PBEsol on r2SCAN+rVV10 geometries predicts that an isolated slab with 6 metal-atom layers built from bulk ferroelectric Pca21 Hf0.5Zr0.5O2 in the (100) orientation (c-axis polar, Hf and Zr planes alternating, (1×2) cell, no adsorbates, 1 Ca substituted for Hf and 1 O vacancy in each 51 Å² cell, dopants in the cation layer just below the surface at the face of lower vacuum level before doping) (remark: the same calculation in r2SCAN+rVV10 missed its lab check; includes a move of the O vacancy to the surface; the doped film is only metastable with the dopants in the middle; includes a rearrangement of a face with the dopants in the middle) has an E_seg(Ca) vs. slab center, negative means segregation is favored of -0.642 eV per Ca.
GGA-PBEsol predicts that Na on B's site in cubic BAs (F-43m) (charge -2, Na relaxed off the site, like an interstitial beside a vacancy) (remark: from a small supercell, whose images affect the defect strongly) has a length of each of the 3 shortest Na–B contacts, counting neighbors of Na and of its unrelaxed position of 2.35 Å, a length of each of the 3 shortest Na–As contacts, counting neighbors of Na and of its unrelaxed position of 2.37 Å, a distance r(Na–As) to the 4th–6th closest As (counting the neighbours of Na and those of its starting position) of 2.69 Å and a Na–As distance (7th nearest As among the neighbors of Na and of its original site) of 3.49 Å.
PBEsol on HSE06 geometries predicts that C on Si's site next to S on C's site in 4H-SiC (P63mc) (4H polytype, charge +1, spin 1/2, on the hexagonal site of C and the quasi-cubic site of Si, about Cs symmetry, nucleus: Si with 4 C at 1.87 to 1.89 Å, 2.61 Å from the atom with the most spin, mean of 2 alike) has a site spin magnetisation (Voronoi-cell integration) of 0.036 electrons.
r2SCAN+rVV10 predicts that a single Hf adatom at a close-packed step of Ir(100) has an adatom energy at the step bottom relative to the terrace of -0.460 eV.
r²SCAN gives a Si dangling bond (backed by three O) with added NH2 near the interface of nitrided SiO2 on Si(001) (at a depth of 5.9 Å in amorphous SiO2 from interface 1) (remark: one site in one model; this method missed its lab check) an equilibrium N-H bond length, charge state 0 of 0.999 Å, a harmonic N-H stretch wavenumber, charge state 0 of 3706 cm^-1, an anharmonic N-H stretch wavenumber, charge state 0 of 3567 cm^-1, a harmonic N-D stretching-mode wavenumber in the 0 charge state of 2708 cm^-1 and an anharmonic fundamental N–²H stretch wavenumber, charge state 0 of 2633 cm^-1.
HSE06 on r2SCAN geometries predicts that interstitially incorporated Zn in amorphous WO3 (charge state +2, E_F at midgap, averaged over the lowest-energy site of each cell) (remark: not checked against measurements; a learned potential made the glass; the glass settled further in some cells) has a solution energy relative to a free Zn atom of -6.11 eV.
r2SCAN ΔSCF gives an O atom (neighbours Ga at 1.83 Å (which has 4 O), Ga at 1.84 Å (4 O), Zn at 1.94 Å (4 O); 2.25 Å from the defect) at an O vacancy (charge 0; the missing O was bonded to 2 Ga and 1 Zn; nearest metals Ga at 1.4 Å, Ga at 1.7 Å, Zn at 2.3 Å, Ga at 3.1 Å and Ga at 3.1 Å) in amorphous Ga-Zn mixed oxide with a molar Ga-to-Zn ratio of 2:1 (remark: not checked against measurements; a learned potential made the glass) an O 1s core-level binding energy shift relative to the O average in the defect-free film of 0.31 eV.
r²SCAN predicts that a Ga atom (with a share of the trapped electrons; neighbours O at 1.85, 1.86 and 1.93 Å; nearest metal Ga at 2.37 Å; 2.02 Å from the defect) at an O vacancy (charge 0; the missing O was bonded to 2 Ga and 1 Zn; nearest metals Ga at 1.0 Å, Ga at 2.0 Å, Zn at 2.4 Å, Zn at 3.1 Å and Zn at 3.6 Å) in a-InGaZnO (In:Ga:Zn = 1:3:6) (remark: not checked against measurements; a learned potential made the glass; with the core hole its sign may differ) has an initial-state Ga 1s core-level binding energy shift relative to the Ga average in the defect-free film of -0.18 eV and an initial-state Ga 1s core-level binding energy shift relative to the same atom in the defect-free structure of 0.04 eV.
r²SCAN gives a Zn atom (bonded to 4 O; to 5 O without the defect; 2.17 Å from the defect) at an O vacancy (charge +2; the missing O was bonded to 2 In, 1 Ga and 1 Zn; nearest metals Ga at 2.0 Å, In at 2.1 Å, Zn at 2.2 Å, In at 2.2 Å and In at 3.4 Å) in amorphous In-Ga-Zn oxide (In:Ga:Zn = 3:2:1) (remark: not checked against measurements; a learned potential made the glass; without the cell's charged background, about 0.2 eV higher per unit of positive charge; with the core hole its sign may differ) an initial-state Zn 1s core-level binding energy shift relative to the Zn average in the defect-free film of 0.19 eV and an initial-state Zn 1s core-level binding energy shift relative to the same atom in the defect-free structure of 0.37 eV.
HSE06-D3(BJ)//r2SCAN+rVV10 gives the etch step (*Si)3SiCl + HF(g) → (*Si)2SiClF + *SiH (HF breaking the Si-Si back bond) on Si(111), with one H on each top Si atom (1.15 nm² cell) (remark: its k-points omit Γ, so the gap may be too wide) a calculated band gap of the thin slab before the reaction step, including surface states of 1.85 eV, a position of the slab's highest filled level prior to reaction, with the vacuum level set to zero of -5.49 eV and an E_LUMO − E_vac of the slab before reaction of -3.64 eV.
RPBE//rev-vdW-DF2 predicts that HCl* on Al/Cu-terminated θ-CuAl2(101) (remark: the same calculation in rev-vdW-DF2 missed its lab check) has an energy of adsorption (negative = exothermic) of 0.02 eV.
harmonic transition-state theory on RPBE//rev-vdW-DF2 predicts that the Si2Cl6* → SiCl2SiCl3* + Cl* step on NiSi(111) with Ni/Si termination and a dmap precoverage of 1.9 nm⁻² (1.54 nm² cell, dmap: 1-dimethylamino-2-propoxide) (remark: the layer has a lower arrangement that the search missed; the saddle is mainly another motion than the bond's breaking; may be too fast, as any rise to the separated fragments isn't counted) has a log10 of the reactive sticking coefficient at 300 °C, neglecting site blocking by the layer of -21.0.